Calculated properties

Crystal	Symmetry	System	Theory	Mean outward relaxation of the nearest neighbours around the defect [angstrom]	Maximum host-atom displacement [angstrom]
cubic InNb₁₅	Pm-3m, no. 221	neutral Nb vacancy defect (Vac_Nb) (site 2 of 4), 32-atom simulation cell	r2SCAN	-0.113	0.129
triclinic Al₉CoMo₂	P1, no. 1	neutral Al vacancy defect (Vac_Al) (site 5 of 5), 36-atom simulation cell	r2SCAN	-0.039	0.139
orthorhombic SnLa₅Ge₂	Fmmm, no. 69	neutral Ge vacancy defect (Vac_Ge), 32-atom simulation cell	r2SCAN	0.034	0.143
rhombohedral Y₄SrSe₅	R-3m, no. 166	neutral Se vacancy defect (Vac_Se) (site 1 of 3), 30-atom simulation cell	r2SCAN	-0.075	0.082
hexagonal Ga₃Zr₁₀Sb₃	P-62m, no. 189	neutral Zr vacancy defect (Vac_Zr) (8-fold site), 32-atom simulation cell	r2SCAN	-0.064	0.178
orthorhombic ReNbS₂Te₂	Imm2, no. 44	neutral S vacancy defect (Vac_S) (next to 2 Nb and 1 Re), 36-atom simulation cell	r2SCAN	-0.078	0.154
orthorhombic VLiRb₂O₄	Cmc2₁, no. 36	neutral Rb vacancy defect (Va_Rb) (7-fold site), 32-atom simulation cell	r2SCAN	0.040	0.253
rhombohedral GaInSb₂	R3m, no. 160	neutral Sb-on-Ga antisite (Sb_Ga) (site 1 of 2), 32-atom simulation cell	r2SCAN	0.215	0.266